Computed values

Within DFT-r2SCAN, rhombohedral NiTi3S6 (nickel titanium sulfide) [R-3] is found to have a formation energy of -1.40 eV/atom.

monoclinic bismuth arsenate (BiAsO4) [P21/m] was studied in r2SCAN+D4, where its formation energy equals -1.47 eV/atom. In the lab, BiAsO4 (phase not stated) shows a formation enthalpy of -795.21 kJ/mol (298.15 K).

tetragonal FeTl2BrF4 [P4/mmm] was studied in DFT-r2SCAN, where its formation energy equals -2.06 eV/atom.

Within DFT-r2SCAN, orthorhombic Sc-Pd-Ag compound ScPd3Ag [Cmmm] is found to have a formation energy of -0.67 eV/atom.

Within r2SCAN+rVV10, trigonal Pb3Po2Se [P-3m1] is found to have a formation energy of -0.43 eV/atom.

Within r2SCAN+rVV10, MgSc2S4 [C2/m] is found to have a formation energy of -2.05 eV/atom.

Within DFT-r2SCAN, orthorhombic Mo-Os compound Mo2Os [Cmcm] is found to have a formation energy of 0.22 eV/atom.

Within r2SCAN+rVV10, orthorhombic SrAuP (strontium gold phosphide) [Pnma] is found to have a formation energy of -0.93 eV/atom.

Within DFT-r2SCAN, AlB4O6N [P63mc] is found to have a formation energy of -2.56 eV/atom.

Within DFT-r2SCAN, orthorhombic BiCaO2Br [Cmcm] is found to have a formation energy of -2.12 eV/atom.

Within DFT-r2SCAN, monoclinic RbAuI4O12 [C2] is found to have a formation energy of -0.46 eV/atom.

(H3O)LiSO4 [P1] was studied in DFT-r2SCAN, where its formation energy equals -1.45 eV/atom.

Within r2SCAN+rVV10, barium monoferrite (Fe2BaS4) [I4/m] is found to have a formation energy of -1.17 eV/atom.

Within vdW-DF3-opt2, rhombohedral MgGaCl3 (magnesium gallium chloride) [R-3] is found to have a formation energy of -1.57 eV/atom.

tetragonal Na2InBr3 (sodium indium bromide) [P4/nmm] was studied in r2SCAN+rVV10, where its formation energy equals -1.41 eV/atom.

orthorhombic erbium niobate (ErNbO4) [Cmc21] was studied in DFT-r2SCAN, where its formation energy equals -3.37 eV/atom.

Within DFT-r2SCAN, K2Sn2SbAs [Pmc21] is found to have a formation energy of -0.46 eV/atom.

hexagonal Cs-La-Hg-Cd compound CsLaHg2Cd2 [P63/mmc] was studied in DFT-r2SCAN, where its formation energy equals -0.35 eV/atom.

Within DFT-HSE06, orthorhombic YScS3 (yttrium scandium sulfide) [Pnma] is found to have a formation energy of -2.23 eV/atom.

monoclinic tin disulfide (SnS2) [Pc] was studied in HSE06+D3, where its formation energy equals -0.45 eV/atom. Measurements on SnS2 (P-3m1) find a formation enthalpy of -167 kJ/mol (298 K).

MgNbB4 [Immm] was studied in DFT-r2SCAN, where its formation energy equals -0.51 eV/atom.

Within DFT-PBEsol, ScCoCuAl5 [I4mm] is found to have a formation energy of -0.43 eV/atom.

tetragonal LiZnGe (lithium zinc germanide) [P4/nmm] was studied in r2SCAN+rVV10, where its formation energy equals -0.19 eV/atom.

Sr2SiSeS3 [P21] was studied in DFT-r2SCAN, where its formation energy equals -1.75 eV/atom.